DFT results

Crystal  System  Functional  Remark  Result
hawleyite (CdS)  Pt_{i} center  HSE06  a lower state may be missing; this method missed its lab check on levels  FWHM at room temperature of the luminescence from electron capture by a centre of charge +1 0.37 eV
4H-CSi  Sc_{Si} center, 4H polytype, charge -1, on the Si site with 4 C at 1.88 to 1.89 Å, atom: Si with 4 C at 1.82 to 1.90 Å, 3.1 Å from the defect  PBEsol ΔSCF on r2SCAN geometries  such values missed their lab check; the frozen core may make Si's shifts 10 to 20% too large  Si 2p binding energy shift with respect to the corresponding site in the pristine bulk -0.49 eV; ΔE_B(Si 2p) relative to the perfect-crystal Si site average -0.51 eV
reaction of the NH2O⁻ ion with Si(GeH3)3-H (a cluster model of SiGe) in water that breaks the Si-H bond  3 further explicit waters, etchant at 1 mol/L, associative path  r2SCAN-D4/SMD//B3LYP-D4  this method missed its lab check; the vibrations don't confirm a saddle  ΔG of TS1 for Si-O bond formation at 25 °C with respect to the separate reactants 33.5 kJ mol⁻¹
bare tetragonal SrTiO3(001), SrO-ended  ordered monolayer of C6H6O (R-OH → RO* + H*, R = phenyl, H* on a surface anion), 2.2 molecules per nm², 2 per cell  rev-vdW-DF2  this kind of calculation missed its lab check  monolayer thickness (top atom of the uncoated surface to top atom of the molecules, excluding H) 3.8 Å
hydrogen-doped rutile GeO2 (P42/mnm), 2.08% O-site substitution, 1.5×10²¹ cm⁻³  periodic array of neutral dopants, at the undoped r2SCAN lattice, no spin-orbit coupling  r2SCAN  not checked against measurements  spectral weight of the band crossing E_F after unfolding 57 %; fraction of the band's weight on hydrogen at the Fermi surface 0.7 %; host band weight on the substitution site before doping (at the Fermi surface) 0.9 %
reaction cyclo[C(CH2)CCHCHCH]* → cyclo[CCCHCHCH]* + CH2* on Si-terminated ZrSi2(021) (axes c < a < b)  -  harmonic transition-state theory on r2SCAN+rVV10//rev-vdW-DF2  the same calculation in rev-vdW-DF2 missed its lab check on barriers; the barrier may be far too high, as the path may not begin at the reactant's lowest pose  decadic logarithm of the forward rate coefficient in s⁻¹ at 200 °C -1.1; decadic logarithm of the forward rate coefficient in s⁻¹ at 300 °C 1.5; decadic logarithm of the forward rate coefficient in s⁻¹ at 400 °C 3.4; 300 °C reverse rate constant per site at unit coverages, log10(k/s⁻¹) 1.1
baddeleyite (O2Zr)  Cd_{Zr} center, charge -1, spin 1/2, about C1 symmetry, nucleus: O with 2 Zr at 1.99 to 2.06 Å and 1 Cd at 2.16 Å, 2.77 Å from the atom with the most spin  r2SCAN on HSE06 geometries  this charge is never the stable one; in a test radical the isotropic part was over 25% off the all-electron value  isotropic part of the ¹⁷O hyperfine tensor -12.6 MHz; anisotropic ¹⁷O hyperfine coupling constant b (A∥ = a + 2b) -7.51 MHz
rutile F2Mg  Ba_{Mg} center  r2SCAN  -  number of unpaired electrons (q = +1) 1; number of unpaired electrons (q = 0) 0.0